DFT results

With harmonic transition-state theory on rev-vdW-DF2, we obtain for the reaction Zr(CH3CH(CH2)CH3)F3* + H* → ZrF3* + CH3CH(CH3)CH3* on Al-terminated D023-ZrAl3(110) (remark: this method missed its lab check on barriers) a log10(kf/s⁻¹) at 200 °C, per site at unit coverages of 0.0, a log10(kf/s⁻¹) at 300 °C, per site at unit coverages of 2.6, a log10(kf/s⁻¹) at 400 °C, per site at unit coverages of 4.4 and a log10 of the reverse rate constant in s⁻¹ at 300 °C, per site at unit coverages of 4.1.